First-principles data

At the r²SCAN+rVV10 level, the reaction HfCp(NMe2)3 → C11H22HfN3* + H* (by C-H scission; HfCp(NMe2)3 = (cyclopentadienyl)tris(dimethylamido)hafnium) at a full inhibitor layer of diethyl sulfide (bound by Et2S → C4H9S* + ½ H2; 2.7 per nm²) on bare Cu(111) (1.48 nm² cell) (remark: an unconfirmed saddle) shows a Bader charge on the reacting Cu atom in the transition state of 0.05 e, a Bader charge on the reacting C atom in the transition state of 0.56 e and a Bader charge on the reacting H atom in the transition state of -0.26 e.